DFT results

Crystal & Space group & Functional & Result \\
\hline
triclinic C$_{11}$H$_{15}$ClN$_{2}$O$_{3}$S & P-1, No. 2 & r2SCAN+rVV10 & minimum C–Cl interatomic distance 1.82 Å \\
orthorhombic Zn-Ga-Al compound ZnGaAl & Amm2, No. 38 & r2SCAN & formation energy from the elements 0.06 eV atom⁻¹ \\
orthorhombic Eu$_{5}$In$_{2}$Sb$_{6}$ (europium indium antimonide) & Pbam, No. 55 & r2SCAN+rVV10 & minimum In–Sb interatomic distance 2.83 Å; minimum Eu–Sb interatomic distance 3.22 Å \\
ZrWO4 & I41/amd & HSE06 & computed band gap 2.49 eV \\